* LaMnSbO₆ [#149]: optB86b-vdW+U (remark: doubtful) hole effective mass mh* harmonically averaged over directions 3.381 m_0
* RuCo₃Ni₂ [#156]: PET-OMat-S (machine-learned potential) cell volume per atom 11.5 A^3/atom
* CaZrGeO5 [C2/c], -0.8% biaxial strain in the (001) plane: HSE06 calculated band-gap energy 5.75 eV
* TaNbRu [#42]: HISS DOS within ~0.4 eV of EF 0.518 states/eV per atom, ω_max(Γ) of the simulation cell 272.9 cm⁻¹, mixing enthalpy with respect to I4/mmm Ta₂Ru and I4/mmm Nb₂Ru -4.948 meV atom⁻¹
* In₃GaAlP₅ [#8], under 2 GPa: r²SCAN a-axis length 13.33 Å, unit cell dimension b 4.007 Å, lattice constant c 9.841 Å, density 4.327 g/cm³, mean nearest-neighbour (NN) spacing 2.401 Å, minimum distance from P to its nearest neighbors 2.342 Å
* ZrV₂Ga₄ [#139]: SG4 DOS within ~0.2 eV of EF 0.356 states/eV per atom
* SrNiBr₆ [#166]: HSE06 (remark: doubtful: it relaxed to a cell whose proportions differ from the given one's by over 8%) calculated Eg^dir 1.030 eV, Voigt–Reuss–Hill shear modulus 2.86 GPa, VRH-averaged elastic modulus E 7.31 GPa, second-order elastic constant C11 3.34 GPa, second-order elastic constant C12 1.67 GPa, second-order elastic constant C13 4.33 GPa
* magnesium gallium selenide [#82]: PBEsol bulk modulus 36 GPa
* TiS2 [P42/mnm]: CHGNet 0.3.0 (machine-learned potential) lowest optical-branch frequency at the BZ center (negative for an imaginary mode) -156.3 cm⁻¹
* calcium peroxide [#15]: r²SCAN+D4 static dielectric constant κ 8.8
* RuPd₅ [#189], +1.5% strain applied along the [11-20] axis: r²SCAN DOS within ~0.2 eV of EF 1.848 states/eV per atom, total energy per atom referenced to zero strain 1.800 meV atom⁻¹, longitudinal stress in uniaxial tension (+) or compression (−) 2.568 GPa
* Hg4SSeTe2 [R3m]: HSE06 lowest optical-branch frequency at the BZ center (negative for an imaginary mode) 17.71 cm⁻¹